the Boltzmann equation for a metal (on r2SCAN's electron-phonon coupling, with PBEsol's spin-orbit correction) predicts that Zr4Ir in I4/m has an electron λ_mfp (300 K, r2SCAN, any SOC correction applied) of 2.0 nm, a phonon contribution to the electrical resistivity at 300 K at the r2SCAN level, with any spin-orbit coupling (SOC) correction included of 65.46 μΩ-cm, a 300 K resistivity of 8-nm-wide square nanowires from r2SCAN, corrected for spin-orbit interaction where applicable of 52.2 μΩ-cm, a Drude relaxation time at 300 K (r2SCAN, with any spin-orbit correction) of 4.6 fs, a resistivity anisotropy ρ_max/ρ_min of 1.93 and a ρph(300 K) along the most conductive axis of 44.47 μΩ-cm.

the Boltzmann equation for a metal (on r2SCAN's electron-phonon coupling, with PBEsol's spin-orbit correction) gives LiSn4Se5 in I4/m an electron λ_mfp (300 K, r2SCAN, any SOC correction applied) of 2.7 nm, a phonon contribution to the electrical resistivity at 300 K at the r2SCAN level, with any spin-orbit coupling (SOC) correction included of 110.96 μΩ-cm, a 300 K resistivity of 8-nm-wide square nanowires from r2SCAN, corrected for spin-orbit interaction where applicable of 88.3 μΩ-cm, a Drude scattering time τ at 300 K of 4.0 fs, a ρ_max/ρ_min over directions (r2SCAN, SOC-corrected where applicable) of 2.16 and a phonon-limited resistivity at 300 K along the most conductive direction (r2SCAN, with any spin-orbit correction) of 71.25 μΩ-cm.

the Boltzmann equation for a metal (on r2SCAN's electron-phonon coupling, with PBEsol's spin-orbit correction) predicts that W3Si4 in I4/mmm has an electron λ_mfp (300 K, r2SCAN, any SOC correction applied) of 16.9 nm, a phonon contribution to the electrical resistivity at 300 K of 23.61 μΩ-cm, a 300 K resistivity of 8-nm-wide square nanowires from r2SCAN, corrected for spin-orbit interaction where applicable of 42.7 μΩ-cm, a Drude relaxation time at 300 K (r2SCAN, with any spin-orbit correction) of 31.9 fs, a ρ_max/ρ_min over directions (r2SCAN, SOC-corrected where applicable) of 1.48 and a phonon-limited resistivity at 300 K along the most conductive direction (r2SCAN, with any spin-orbit correction) of 18.52 μΩ-cm.

phonons alone in r2SCAN, at 300 K gives LaCu2Ge2 in I4/mmm an electron λ_mfp (300 K, r2SCAN, any SOC correction applied) of 11.3 nm and a phonon contribution to the electrical resistivity at 300 K at the r2SCAN level, with any spin-orbit coupling (SOC) correction included of 14.86 μΩ-cm.

phonons alone in r2SCAN, at 300 K predicts that Cu2Ag3 in P4/nmm has an electron λ_mfp (300 K, r2SCAN, any SOC correction applied) of 32.2 nm and a phonon contribution to the electrical resistivity at 300 K at the r2SCAN level, with any spin-orbit coupling (SOC) correction included of 2.75 μΩ-cm.

phonons alone in r2SCAN, at 300 K gives Zr3Ni4Ge4 in Immm an electron λ_mfp (300 K, r2SCAN, any SOC correction applied) of 16.1 nm and a phonon contribution to the electrical resistivity at 300 K of 44.75 μΩ-cm.

the Boltzmann equation for a metal (on r2SCAN's electron-phonon coupling, with PBEsol's spin-orbit correction) gives Hf2ZrGaN in Cmcm an electron λ_mfp (300 K, r2SCAN, any SOC correction applied) of 4.9 nm, a phonon contribution to the electrical resistivity at 300 K of 30.81 μΩ-cm, a 300 K resistivity of 8-nm-wide square nanowires from r2SCAN, corrected for spin-orbit interaction where applicable of 21.2 μΩ-cm, a Drude relaxation time at 300 K (r2SCAN, with any spin-orbit correction) of 9.7 fs, a ρ_max/ρ_min over directions (r2SCAN, SOC-corrected where applicable) of 5.75 and a phonon-limited resistivity at 300 K along the most conductive direction (r2SCAN, with any spin-orbit correction) of 15.57 μΩ-cm.

phonons alone in r2SCAN, at 300 K predicts that hexagonal titanium diboride has an electron λ_mfp (300 K, r2SCAN, any SOC correction applied) of 37.8 nm and a phonon contribution to the electrical resistivity at 300 K of 6.69 μΩ-cm. Experiment gives it a resistivity of 9 μΩ cm (C32 hexagonal).

the Boltzmann equation for a metal (on r2SCAN's electron-phonon coupling, with PBEsol's spin-orbit correction) predicts that Sc3SnO in P4/mbm has an electron λ_mfp (300 K, r2SCAN, any SOC correction applied) of 3.6 nm, a phonon contribution to the electrical resistivity at 300 K of 71.76 μΩ-cm, a 300 K resistivity of 8-nm-wide square nanowires from r2SCAN, corrected for spin-orbit interaction where applicable of 67.6 μΩ-cm, a Drude relaxation time at 300 K (r2SCAN, with any spin-orbit correction) of 12.5 fs, a ρ_max/ρ_min over directions (r2SCAN, SOC-corrected where applicable) of 1.77 and a phonon-limited resistivity at 300 K along the most conductive direction (r2SCAN, with any spin-orbit correction) of 51.01 μΩ-cm.

phonons alone in r2SCAN, at 300 K gives Ti3CSe in Cmcm an electron λ_mfp (300 K, r2SCAN, any SOC correction applied) of 4.5 nm and a phonon contribution to the electrical resistivity at 300 K of 62.12 μΩ-cm.

phonons alone in r2SCAN, at 300 K gives CuAsSe in Pmn21 an electron λ_mfp (300 K, r2SCAN, any SOC correction applied) of 6.1 nm and a phonon contribution to the electrical resistivity at 300 K at the r2SCAN level, with any spin-orbit coupling (SOC) correction included of 36.93 μΩ-cm.

phonons alone in r2SCAN, at 300 K predicts that Y5Al2O2 in Imma has an electron λ_mfp (300 K, r2SCAN, any SOC correction applied) of 3.0 nm and a phonon contribution to the electrical resistivity at 300 K of 124.19 μΩ-cm.

phonons alone in r2SCAN, at 300 K gives Y5GeS4 in I4/m an electron λ_mfp (300 K, r2SCAN, any SOC correction applied) of 7.3 nm and a phonon contribution to the electrical resistivity at 300 K at the r2SCAN level, with any spin-orbit coupling (SOC) correction included of 22.16 μΩ-cm.

the Boltzmann equation for a metal (on r2SCAN's electron-phonon coupling, with PBEsol's spin-orbit correction) predicts that NiHf2N2 in I4/mmm has an electron λ_mfp (300 K, r2SCAN, any SOC correction applied) of 9.2 nm, a phonon contribution to the electrical resistivity at 300 K of 15.62 μΩ-cm, a 300 K resistivity of 8-nm-wide square nanowires from r2SCAN, corrected for spin-orbit interaction where applicable of 25.9 μΩ-cm, a Drude relaxation time at 300 K (r2SCAN, with any spin-orbit correction) of 12.9 fs, a ρ_max/ρ_min over directions (r2SCAN, SOC-corrected where applicable) of 1.41 and a phonon-limited resistivity at 300 K along the most conductive direction (r2SCAN, with any spin-orbit correction) of 14.11 μΩ-cm.

phonons alone in r2SCAN, at 300 K predicts that Nb9Mo7 in Pm-3m has an electron λ_mfp (300 K, r2SCAN, any SOC correction applied) of 12.6 nm and a phonon contribution to the electrical resistivity at 300 K at the r2SCAN level, with any spin-orbit coupling (SOC) correction included of 5.66 μΩ-cm.

the Boltzmann equation for a metal (on r2SCAN's electron-phonon coupling, with PBEsol's spin-orbit correction) predicts that VIr3 in Pm-3m has an electron λ_mfp (300 K, r2SCAN, any SOC correction applied) of 9.7 nm, a phonon contribution to the electrical resistivity at 300 K at the r2SCAN level, with any spin-orbit coupling (SOC) correction included of 12.78 μΩ-cm, a 300 K resistivity of 8-nm-wide square nanowires from r2SCAN, corrected for spin-orbit interaction where applicable of 27.1 μΩ-cm, a Drude relaxation time at 300 K (r2SCAN, with any spin-orbit correction) of 13.7 fs, a ρ_max/ρ_min over directions (r2SCAN, SOC-corrected where applicable) of 1.00 and a phonon-limited resistivity at 300 K along the most conductive direction (r2SCAN, with any spin-orbit correction) of 12.78 μΩ-cm.